According to PBE+D3(BJ), BiSb3Te6 [#160] (biaxially strained by -1.5% in the (0001) plane) has a strain energy of 3.500 meV/atom and a mean in-plane normal stress in the tension-positive convention of -1.081 GPa.
According to MACE-MPA-0 (machine-learned potential), Ir5Sn7 [#107] (+1.5% uniaxial deformation along [001]) has a strain energy of 2.090 meV/atom and a σ (uniaxial, tension positive) of 2.208 GPa.
According to DFT (LDA), tantalum diarsenide [#139] (remark: doubtful: it includes the strain energy of another functional's geometry) has a formation energy of -0.31 eV atom⁻¹.
At the MACE-MPA-0 (machine-learned potential) level, Ru2Co4NiPt [P2/m] (+3% biaxial strain in the (010) plane) shows a volume of 13.1 A^3/atom.